First-principles data

According to r²SCAN+rVV10, the reaction Cl* + GeH4 → H* + GeH3Cl on Cl-capped silicon (100)-(2×1) surface, one Cl on each atom of the dimers (1.18 nm² periodic slab model) (remark: not checked against measurements) has an E(adsorbed products) − E(separated reactants) of 0.27 eV and an overall energy change of reaction from isolated reactants to isolated products of 0.25 eV.

According to r²SCAN+rVV10//rev-vdW-DF2, the reaction Ti(N(CH3)2)2Cl* → Ti(N(CH3)2)2* + Cl* on Si-terminated C49-TiSi2(021) (axes a < c < b) (remark: this method puts whole depositions too far uphill) has a reaction energy for separately adsorbed reactants and products of -0.01 eV.

At the optB88-vdW//rev-vdW-DF2 level, the surface reaction CH3CH2CH2CH2_ads → CH3CH2CH2CH_ads + H_ads on single-crystal Ru(10-15) (remark: not checked against measurements) shows a reaction energy for separately adsorbed reactants and products of -0.14 eV.

According to RPBE//rev-vdW-DF2, CN dissociation (CN* → C* + N*) on Mo(110) with atomic oxygen preadsorbed at 10.7 nm⁻² (periodic surface cell of 1.12 square nanometres) (remark: not checked against measurements; the layer rearranges into a higher form than its reference, and a lower one may exist; the layer has a lower arrangement that the search missed) has a reaction energy for separately adsorbed reactants and products of -0.65 eV.

According to ωB97M-V//r²SCAN+rVV10, the reaction [C4H7O2]* + HfCp(NMe2)3 → NMe2* + [C4H7O2]Hf(C5H5)(NMe2)2 (HfCp(NMe2)3 = (cyclopentadienyl)tris(dimethylamido)hafnium) at a full inhibitor layer of butanoic acid (bound by nPrCOOH + OH* → C4H7O2* + H2O; 3.4 per nm²) on amorphous SiO2 with 4.1 OH per nm² (1.45 nm² cell) (remark: not checked against measurements; one patch of a glass that a learned potential made; the slab has a lower form) has an E(adsorbed products) − E(separated reactants) of -1.46 eV and an overall energy change of reaction from isolated reactants to isolated products of -0.43 eV.

At the optB88-vdW//rev-vdW-DF2 level, the reaction MoBr4* + SiI3* → MoBr3* + SiBrI3* on Si-terminated Mo3Si(110) (remark: this method puts whole depositions too far uphill) shows a reaction energy for separately adsorbed reactants and products of -0.14 eV.

According to RPBE//rev-vdW-DF2, the step Ir(CH2CHCHCH2)* + O* ⟶ CH2CHCHCH2O* + Ir* on the Ir(211) slab (remark: this method puts whole depositions too far uphill) has a reaction energy for separately adsorbed reactants and products of 0.75 eV.